| formula | space group | system | functional | height relative to the unrelaxed terrace [Å] | shortest Cu-Ru interatomic distance [Å] |
|---|---|---|---|---|---|
| Ru | P63/mmc | solute Cu on the (0001) surface, unreconstructed, with the A step (close-packed, with a square microfacet), on the vicinal (01-19) surface with terraces 10.5 Å wide on average, between A and B steps in turn, one Cu per 8.1 Å of step, with Cu in place of a top-layer Ru atom in the terrace's middle | DFT (PBEsol) | 0.02 | 2.64 |